{"compound": "amorphous oxide with a metal composition of In:Ga:Zn = 10:1:1", "system": "Ga atom (bonded to 4 O; 2.57 Å from the defect) at interstitial H (charge -1; as H on metal; nearest metals In at 1.9 Å, In at 2.1 Å, Ga at 2.3 Å, Ga at 2.6 Å and In at 2.8 Å)", "method": "LAK on r2SCAN geometries", "remark": "such values missed their lab check; a learned potential made the glass; usually not the lowest form at this charge", "⁷¹Ga QCC (C_Q) [MHz]": 17.0}
{"compound": "amorphous In-Ga-Zn oxide (In:Ga:Zn = 1:2:1)", "system": "O atom (bonded to 2 Ga and 1 Zn; 2.76 Å from the defect) at an O vacancy holding one H (charge +1; as H on metal; the missing O was bonded to 2 Ga and 1 Zn; nearest metals Ga at 1.6 Å, Zn at 2.6 Å, Ga at 2.7 Å, Ga at 2.9 Å and Ga at 3.1 Å)", "method": "DFT-r2SCAN", "remark": "not checked against measurements; a learned potential made the glass; without the cell's charged background, about 0.2 eV higher per unit of positive charge; with the core hole its sign may differ", "ΔEB(O 1s, initial state) with respect to the pristine-film O average [eV]": 0.32, "initial-state O 1s core-level binding energy shift relative to the same atom in the defect-free structure [eV]": 0.24}
{"compound": "rupture of the Si–N linkage upon HF₂⁻ attack on Si(OH)₃–NHSiH₃ (a molecular model of silicon nitride) in aqueous media", "system": "microsolvated with 1 extra H2O, 1 mol·L⁻¹ etchant, associative (via adduct)", "method": "r2SCAN-D4/SMD//B3LYP-D4", "remark": "this method missed its lab check; with so few waters the separated reactants lie too high, so the etchant seems too reactive", "relative Gibbs energy of the post-reaction complex (25 °C, separated reactants as zero) [kJ mol⁻¹]": -37.3}
{"compound": "gallium zinc oxide (amorphous, 1 Ga per 1 Zn)", "system": "Ga atom (bonded to 4 O; 3.23 Å from the defect) at interstitial H (charge -1; as a hydroxyl; nearest metals Ga at 2.5 Å, Zn at 2.6 Å, Zn at 2.8 Å, Zn at 2.8 Å and Ga at 3.1 Å)", "method": "DFT-r2SCAN", "remark": "not checked against measurements; a learned potential made the glass; metals trap two of the electrons; includes a lasting rearrangement of the glass; without the cell's charged background, about 0.2 eV higher per unit of positive charge; with the core hole its sign may differ", "ΔEB(Ga 1s, initial state) with respect to the pristine-film Ga average [eV]": -0.37, "initial-state Ga 1s core-level binding energy shift relative to the same atom in the defect-free structure [eV]": -0.16}